Simulation summary

DFT-PBEsol predicts that RuGa$_2$ [Fddd] (at the lattice parameters of FeGa$_2$) (remark: doubtful: the gap is so narrow that the bands may be inverted) has a CBM effective mass of 2.13 m_0.

r2SCAN+rVV10 gives GeClF$_3$ [Cmc2$_1$] (at 3 gigapascals) a CBM effective mass of 0.58 m_0.